First-principles data

Calculations on CH<sub>3</sub>CH<sub>2</sub>OH* dissociation to CH<sub>3</sub>CHOH* and H* on the Ir(111) surface at a Cp precoverage of 1.9 nm⁻² (periodic surface cell of 1.61 square nanometres) with RPBE//rev-vdW-DF2 (remark: the layer has a lower arrangement that the search missed; it binds differently on the clean surface; the clean surface's cell may differ in width) yield a difference in gas-referenced transition-state energy between the covered and clean surfaces (covered − clean) of 0.29 eV.
With PBEsol on r²SCAN geometries, we obtain for a substitutional gold atom in hexagonal Hf (P6<sub>3</sub>/mmc) (remark: not checked against measurements) an Au defect formation energy (reference: elemental bulk Au) of -0.64 eV.
Calculations on an O atom (neighbours Ga at 1.79 Å (which has 4 O), Zn at 1.94 Å (4 O), Ga at 2.00 Å (4 O); 2.64 Å from the defect) at interstitial H (charge -1; as H on metal; nearest metals Ga at 1.6 Å, Ga at 2.7 Å, Zn at 2.7 Å, Zn at 3.0 Å and Zn at 3.3 Å) in amorphous In-Ga-Zn-O (In:Ga:Zn = 1:2:1) with HSE06 ΔSCF on r²SCAN geometries (remark: not checked against measurements; a learned potential made the glass; usually not the lowest form at this charge; without the cell's charged background, about 0.2 eV higher per unit of positive charge) yield an E<sub>B</sub>(O 1s) − ⟨E<sub>B</sub>(O 1s, defect-free film)⟩ of -0.06 eV.
With r²SCAN+rVV10//rev-vdW-DF2, we obtain for the reaction N2O* → N2* + O* on Mo(110) precovered with 2.3 acac per nm² (1.75 nm² cell, acac: acetylacetonate) (remark: the same calculation in rev-vdW-DF2 missed its lab check on clean surfaces' barriers; the layer rearranges into a higher form than its reference, and a lower one may exist; an adsorbed state may be short-lived; it may split as it lands; the layer has a lower arrangement that the search missed) an intrinsic activation energy of the surface step, from the adsorbed reactant of 0.05 eV.
With rev-vdW-DF2, we obtain for Hf in place of one Si atom in the top plane of the Si/Ti-terminated C54-TiSi2(131) surface (axes a < b < c) a perpendicular height of hafnium measured from the outermost atoms of the clean surface of 0.18 Å, an off-center displacement of Hf of 0.20 Å, a d<sub>min</sub>(Hf–Ti) of 2.63 Å, a d<sub>min</sub>(Hf–Si) of 2.67 Å, a QTAIM charge of Hf of 0.53 e and a maximum displacement of the host atoms of 0.17 Å.
Calculations on Zr(CH<sub>3</sub>)F<sub>3</sub>/D0_23-ZrAl<sub>3</sub>(110) (Al-terminated) with rev-vdW-DF2 yield a net Bader charge of the adsorbate of -1.78 e, a work function shift on adsorption at 1 adsorbate per 1.47 nm² of -0.24 eV and a maximum harmonic vibrational wavenumber of the adsorbate of 2971 cm-1.
Calculations on W(CO)<sub>6</sub> on a fluorinated bixbyite In<sub>2</sub>O<sub>3</sub>(111) slab with 3.4 F in bridging sites per nm² (molecular adsorption, coverage 0.56 nm⁻²) with r²SCAN+rVV10 yield a net Bader charge of the adsorbate of -0.01 e and a VL shift upon adsorption of -0.38 eV.
Calculations on an O atom (bonded to 1 Zn at 1.98 Å and 3 In at 2.11 to 2.34 Å; 4.7 Å from the defect's centre; 2.4 Å into the amorphous In3GaZn2O8 from the interface) at an O vacancy (charge 0; 5.2 Å into the amorphous In3GaZn2O8 from the interface) in a stack of amorphous Al2O3 on amorphous In3GaZn2O8 with r²SCAN ΔSCF on HSE06 geometries (remark: atoms' shifts narrowly missed their lab check; one small model of the interface) yield an O 1s chemical shift relative to the same atom in the absence of the defect of 0.37 eV.
With HSE06 on r²SCAN geometries, we obtain for an O atom (bonded to 2 In and 1 Ga; 3.05 Å from the defect) at an O vacancy (charge 0; the missing O was bonded to 2 Ga and 1 Zn; nearest metals Ga at 1.5 Å, Ga at 1.7 Å, Zn at 2.1 Å, Ga at 3.2 Å and In at 3.5 Å) in amorphous In-Ga-Zn-O (In:Ga:Zn = 10:1:1) (remark: such values missed their lab check; a learned potential made the glass; it may ionize in a larger cell) a NQCC C_Q for ¹⁷O of 4.21 MHz.
Calculations on Cl-covered Ru(10-10) at a coverage of 17.4 Cl atoms/nm², starting from the clean surface (in-plane supercell area: 0.92 nm2) with r²SCAN+rVV10 (remark: a rebuilt layer, which a real surface needn't reach; its electronic state is in doubt; r2SCAN+rVV10's magnetism here may be an artefact) yield a mean net atomic charge (Bader) before modification, surface Ru that gains 1 added Cl neighbours of -0.03 e, a Q<sub>Bader</sub> (mean, after modification) of surface Ru bonded to 1 added Cl of 0.17 e, a mean Ru–Ru back-bond length before modification, for back bonds that stay intact, surface Ru bonded to 1 of the added Cl of 2.645 Å and an average backbond length to Ru after the modification for surface Ru bound to 1 of the added Cl (intact backbonds only) of 2.641 Å.
With r²SCAN+rVV10, we obtain for the reaction Si-Si + H2S → Si-SH + H-Si of one molecule with one Si-Si bond in Si<sub>40</sub>C<sub>44</sub>H<sub>60</sub> model of a-SiC:H at 42 at% H (TS, typical 2.47 Å Si–Si bond with attacked Si (3 C, 1 Si) and leaving Si (3 C, 1 Si, angles to the bond 101°, 110°, 119°)) (remark: the glass is a bond-switching model) an imaginary-mode wavenumber with the rest of the host held rigid of 695 cm-1, a distance between the attacked and leaving Si atoms of 2.85 Å, an interatomic distance from the attacked Si center to the S of the reacting molecule of 2.52 Å, a distance between the S of the molecule and the transferred H of 1.53 Å and an internuclear distance r from the migrating H to the leaving-group Si of 1.84 Å.
Calculations on V-doped ZnO (P63mc, 1.39% of Zn sites substituted, 5.9×10²⁰ cm⁻³) (periodically repeated neutral dopants, lattice constants fixed at the undoped r2SCAN values, no SOC) with LAK on r²SCAN geometries (remark: not checked against measurements) yield an ε̄_d(maj) − E<sub>V</sub> of the V d level in the conduction band, majority spin of 3.70 eV, a bottom of the majority-spin V d level in the conduction band, above the valence band edge of 3.59 eV, an E<sub>top</sub> − E<sub>VBM</sub> of the majority-spin V d resonance in the conduction band of 4.05 eV, an occupancy of the majority-spin V d-like state in the CB of 0.0 % and a V site-projected fraction of the majority-channel V d-like CB states of 66 %.